With r²SCAN+rVV10, we obtain for an unsupported monoclinic θ-Al₂O₃(-201) film (C2/m, 6 cation layers) (indexed on a 11.8 × 2.9 × 5.6 Å cell, 2×1 cell, with 4 H2O taken up on each face per 41 Å² cell) (remark: not checked against measurements) an average bond length d_avg of surface O coordinated to 3 metal atoms of 1.81 Å, a mean Bader charge q_B of μ_3-O at the surface of -1.66 e, a mean OH–cation bond distance for surface OH with 1 cation neighbour of 1.75 Å, an average Bader charge of surface OH bonded to 1 cation of -0.81 e, an average M–OH bond length for surface OH coordinated to 3 cations of 1.96 Å and an average Bader charge on surface OH groups coordinated to 3 metal atoms of -0.88 e.
Calculations on a free-standing (111) film of 2 cation layers cut from polar orthorhombic (Pca21) HfO2 (polar axis c, with 4 × (O replaced by 2 F) on each face per 45 Å² cell) with r²SCAN+rVV10 (remark: not checked against measurements; it may have no barrier to the lower form; only metastable) yield an average metal–oxygen bond distance for O bonded to 3 cations at the negatively poled surface of 2.06 Å, an avg. O Bader charge (bound to 3 cations, negative polar face) of -1.28 e, an average metal–oxygen bond distance for O bonded to 4 cations at the negatively poled surface of 2.20 Å and an avg. O Bader charge (bound to 4 cations, negative polar face) of -1.32 e.